With PET-OMAD-S (machine-learned potential), we obtain for monoclinic Ag2Pb2S3 (C2/m, No. 12) (in the Na2Pb2S3 lattice) (remark: without LO-TO splitting) an ω_max(Γ) of 246 cm-1.
With DFT (r2SCAN), we obtain for monoclinic Au5BiF8 (C2/m, No. 12) a hole effective mass m_h* harmonically averaged over directions of 0.978 m0.
Calculations on monoclinic Mg2ZnCd2S2Te3 (Cm, No. 8) with GW (G₀W₀@HSE06) yield a calculated energy band gap of 2.2 eV.
With vdW-DF-cx, we obtain for tetragonal hafnium(IV) chloride (HfCl4) (I-42m, No. 121) a lowest optical-branch frequency at the BZ center (negative for an imaginary mode) of 62.31 cm-1.